Computed values

Task: estimate the ωB97M-V//PBE0-D3(BJ) result for the gas-phase reaction IrI2 → IrI + I (remark: not checked against measurements; spin-orbit coupling is treated only roughly).
Answer: enthalpy of bond dissociation at 298 K 259.1 kJ mol⁻¹, Gibbs energy change on reaction at 298 K and 1 bar 220 kJ mol⁻¹, Gibbs energy change on reaction at 500 K and 1 bar 192 kJ mol⁻¹ and Gibbs energy change on reaction at 700 K and 1 bar 163 kJ mol⁻¹